{"compound": "InGaZnO4 in the amorphous phase", "system": "H atom (neighbours Ga at 1.57 Å (which has 4 O); nearest O at 2.77 and 2.83 Å) at an O vacancy holding one H (charge +1; as H on metal; the missing O was bonded to 2 Ga and 1 Zn; nearest metals Ga at 1.9 Å, Zn at 2.4 Å, Ga at 2.9 Å, Ga at 3.0 Å and In at 3.5 Å)", "method": "LAK on r2SCAN geometries", "remark": "such values missed their lab check, which had only other elements; a learned potential made the glass", "nuclear quadrupole coupling constant C_Q of ²H [MHz]": 0.074, "asymmetry parameter η of the electric field gradient tensor": 0.01}